Computed values

compound	symmetry	theory	energy relative to the P3m1 ordering [meV/atom]
WSSe	P-6m2	rev-vdW-DF2	1.957